{"compound": "(11-20) rhombohedral TlBiSe2 surface", "space_group": "R-3m", "system": "10.8 Å film", "method": "PBE", "mean distance to the nearest neighbour [Å]": 2.961, "distance between the film's outermost nuclei [Å]": 8.759, "shortest distance between two atoms [Å]": 2.796}
{"compound": "(11-20) rhombohedral In4GaAs2Sb3 surface", "space_group": "R3m", "system": "9.0 Å film", "method": "PBE", "mean distance to the nearest neighbour [Å]": 2.697, "distance between the film's outermost nuclei [Å]": 7.821, "shortest distance between two atoms [Å]": 2.502}
{"compound": "Pt2GeSi", "space_group": "Pmn21", "system": "(100) surface, 5.5 Å film", "method": "PBE", "mean distance to the nearest neighbour [Å]": 2.433, "distance between the film's outermost nuclei [Å]": 3.829, "shortest distance between two atoms [Å]": 2.393}
{"compound": "(110) tetragonal K2NaCl3 surface", "space_group": "I4/mmm", "system": "9.3 Å film", "method": "PBE", "mean distance to the nearest neighbour [Å]": 2.924, "distance between the film's outermost nuclei [Å]": 6.389, "shortest distance between two atoms [Å]": 2.759}